Calculated properties

Within r2SCAN, an O atom (bonded to 2 In and 1 Ga; 3.20 Å from the defect) at an O vacancy (charge 0; the missing O was bonded to 1 In and 2 Ga; nearest metals In at 1.6 Å, Ga at 1.6 Å, Ga at 2.5 Å, Ga at 3.3 Å and Ga at 3.6 Å) in underdense amorphous InGaZnO4 of density 4.75 g/cm³ (remark: not checked against measurements; a learned potential made the glass; includes a lasting rearrangement of the glass; with the core hole its sign may differ) is found to have an initial-state O 1s binding-energy shift (relative to its element's mean in the defect-free film) of -0.27 eV and an initial-state O 1s binding-energy shift (relative to the same atom without the defect) of -0.48 eV.